Computed values

Formula & System & Functional & Remark & Length of the shortest antimony–nitrogen bond [Å] & Longest Sb-N bond distance [Å] & Sb–O bond length to the surface [Å] & Height above the topmost non-hydrogen atom of the adsorbate-free surface [Å] \\
\hline
hydroxylated monoclinic HfO2 (-111) facet with 2.3 terminal OH and 2.3 μ-OH groups per nm² & Sb atom (in C4H12N2Sb; bonded to 2 N, and to O of the surface) of the adsorbed product of the step O-H* + Sb(NMe2)3 → O-Sb(NMe2)2* + HNMe2, coverage 0.76 × 10¹⁴ cm⁻² & r2SCAN+rVV10 & the product may have lower forms & 2.16 & 2.18 & 1.92 & 1.3 \\